Within DFT-r2SCAN, SnAuU [#194] is found to have a N(EF) with SOC of 0.44 per eV per atom.